Calculated properties

Q: What does DFT (r2SCAN) give for Ni2CuAg [F-43m] (on the lattice of Ni2CuSn)?
A: The density of states within about 0.2 eV of the Fermi energy is 1.065 states/eV per atom, the ⟨vF⟩ is 2.231 10⁵ m/s, the electron spin polarization in an energy window around EF is -68.37 % and the maximum local spin moment is 0.552 Bohr magnetons.